[rVV10] SnPbSSe (No. 6) (remark: without LO-TO splitting): top zone-centre optical mode = 240 cm^-1